Simulation summary

With transition-state theory on r2SCAN+rVV10 (no better than guessing on published processes), we obtain for the initial uptake of bis(diethylamino)silane with no inhibitor on bare Ru(0001) versus amorphous SiO2 with 4.1 OH per nm² (precursor at 10 Pa) (remark: this method missed its lab check on sticking probabilities; first steps on ideal surfaces, not a film's selectivity; one patch of a glass that a learned potential made; the reference surface relaxed to a lower form; the slab has a lower form; this approach missed its lab check on selectivity; uptake on Ru(0001) may be too high) a log10[uptake rate on Ru(0001) / uptake rate on SiO2] at 150 °C of 0.3, a log10[uptake rate on Ru(0001) / uptake rate on SiO2] at 250 °C of 1.5 and a log10[uptake rate on Ru(0001) / uptake rate on SiO2] at 350 °C of 2.6.